Computed values

| compound | space group | functional | result |
|---|---|---|---|
| In3SeS3 | R3m | r²SCAN+rVV10 | heat of formation -0.7 eV per atom |
| tetragonal BInS2 | I4/mcm | r²SCAN with independent particles and HSE06's gap, at long wavelengths | IPA birefringence Δn(0) in the static limit 0.352; independent-particle refractive index in the long-wavelength limit 2.82 |